First-principles data

SnSi3O8 (space group Cmmm, orthorhombic) by GGA-PBE -> calculated minimum direct energy gap 3.056 eV